DFT results

Within r²SCAN, Ni<sub>4</sub>ScCe [No. 216] is found to have an average volume per atom of 14.3 Å³ per atom.